{"formula": "Pb3Si", "sg": "P63mc", "xc": "PET-OMat-S (machine-learned potential)", "minimum optical phonon frequency ω_min at the Γ point (imaginary modes negative) [cm-1]": 11.35}